We ran PBEsol on HSE06 geometries on the (S_C–O_i) defect complex in 4H-SiC (4H polytype, charge +1, spin 1/2, on the quasi-cubic site of C, about C1 symmetry, nucleus: Si with 4 C at 1.80 to 1.89 Å, 1.8 Å from the atom with the most spin) (remark: this charge is never the stable one; the isotropic part lacks core polarization) and found that its isotropic ²⁹Si hyperfine coupling a is 20.1 MHz and its axial ²⁹Si hyperfine coupling b (A∥ = a + 2b) is -1.69 MHz.
We ran r2SCAN ΔSCF on r2SCAN+rVV10 geometries on a Cr atom (in C5CrO5; bonded to 5 C, and to O of the surface) of the adsorbed product of the step Cr(CO)6 → Cr(CO)5* + CO on hydroxyl-terminated α-Al2O3(0001) at a bridging OH coverage of 15.3 nm⁻² (0.73 nm⁻² coverage) (remark: not checked against measurements; the product may have lower forms; less sure for a transition metal in a compound) and found that its core-level Cr 2p3/2 binding-energy shift (relative to Cr bonded to 6 C in gaseous Cr(CO)6) is -2.06 eV, its initial-state part of the Cr 2p3/2 shift (relative to Cr bonded to 6 C in gaseous Cr(CO)6) is -1.22 eV and its final-state (screening) part of the Cr 2p3/2 shift (relative to Cr bonded to 6 C in gaseous Cr(CO)6) is -0.84 eV.
We ran r2SCAN+rVV10 on the band of the O-H stretch of weakly hydrogen-bonded OH bonded to Si (the highest in wavenumber of 3 such; 2 modes per cell) at the reacting site after the step Hf-O-H* + ZrCl4 → Hf-O-ZrCl3* + HCl (earlier: HfCl4 binds at O-H and loses Cl as HCl, then H2O replaces the grafted group's Cl with OH, releasing HCl (three times)) on α-cristobalite SiO2(101) with 4.9 single silanols per nm² (1.6 nm² cell) (remark: such values missed their lab check in r2SCAN+rVV10; the product may have lower forms) and found that its harmonic wavenumber (intensity-weighted mean) is 3763 cm-1 and its harmonic wavenumber with D in place of H is 2741 cm-1.
When gaseous BaS (name: barium monosulfide) is calculated with binary-encounter-Bethe (BEB) theory on G0W0 levels//ωB97X-D3(BJ) (remark: this method missed its lab check; too low, as an outer core shell is left out), the peak total electron-impact ionization cross section is 17.4 Å².
We ran r2SCAN meta-GGA on the (Lu_Hf–Lu_Hf) defect complex in monoclinic HfO2 (net magnetization 1 μB (q = +1), 0 μB (q = 0)) (remark: one charge would lose its carrier to a band) and found that its mass-weighted displacement ΔQ between the charge states (+1/0) is 2.94 amu^½ Å and its largest displacement of an atom between the charge states (+1/0) is 0.31 Å.
When an Y atom inserted into amorphous Ta50C25N25 (seeded in the largest open-volume sites and relaxed, site-averaged) is calculated with r2SCAN meta-GGA (remark: this method missed its lab check; a learned potential made the glass; single hops understate the barrier to diffusion), the barrier of the easiest single hop is 2.60 eV and the solution energy at the easiest hop's saddle (against bulk Y) is 2.53 eV.
We ran harmonic transition-state theory on rev-vdW-DF2 on the reaction SiH4* + Cl* → SiH3* + HCl* on Ni-terminated δ-Ni2Si(100) (axes b < a < c) precovered with 5.7 Cl per nm² (supercell area of 1.05 nm²) (remark: this method missed its lab check on clean surfaces' barriers; an adsorbed state may be short-lived; the barrier may be too high, as the path starts above the reactants' lowest state) and found that its log10 of the backward rate constant in s⁻¹ (300 °C, per site at unit coverages) is 2.9.
We ran ωB97M-V/SMD//B3LYP-D4 with no outer waters on the aqueous conversion of [Sb(H3SiO4)(OH)2] (trigonal pyramidal, singlet, ligand bound by 1 O, protonated at O ×3) to [Sb(H3SiO4)(OH)2(H2O)] (seesaw, singlet, ligand bound by 1 O, protonated at O ×3) (balanced by liquid water; ligand, in any protonation state: silicate) (remark: not checked against measurements) and found that its standard Gibbs energy change at 25 °C is 9.9 kJ/mol.
When I-precovered Mo(110) (5.3 I per nm²) with adsorbed OH (supercell area of 1.12 nm²) is calculated with RPBE//rev-vdW-DF2 (remark: the same calculation in rev-vdW-DF2 missed its lab check on clean surfaces; the layer rearranges into a higher form than its reference, and a lower one may exist), the formation energy (against H2O(g) and H2(g)) is -0.34 eV and the change in adsorption energy from the clean surface (positive if weaker) is 0.54 eV.
We ran HSE06 hybrid DFT on the Ti_i defect in GaAs (gallium arsenide) (charge +1, spin 3/2, about Td symmetry, nucleus: Ga with 4 As at 2.45 to 2.46 Å, 6.21 Å from the atom with the most spin, mean of 12 alike) (remark: the isotropic part lacks core polarization) and found that its isotropic ⁶⁹Ga hyperfine coupling a is 2.48 MHz and its axial ⁶⁹Ga hyperfine coupling b (A∥ = a + 2b) is 0.11 MHz.
When 2-atom Pd nucleus on a Rh(111) substrate (lowest-energy structure found, unreacted with the surface) is calculated with RPBE (remark: the same calculation in r2SCAN+rVV10 missed its lab check; this method wrongly makes the bulk metal magnetic), the energy per atom relative to the bulk metal is 0.31 eV.
We ran r2SCAN meta-GGA on the B_Ge defect in hexagonal GeO2 (overall spin moment 2 μB when the defect charge is +1, 1 μB when it is 0, metastable arrangement when it is +1) (remark: the same atoms are lower as another defect; one charge would lose its carrier to a band; depends on the cell's size; from an extrapolated curve; such values missed their lab check) and found that its relaxation energy (charge +1, from the geometry of charge 0) is 0.35 eV and its Huang Rhys factor (charge +1, from the geometry of charge 0) is 6.6.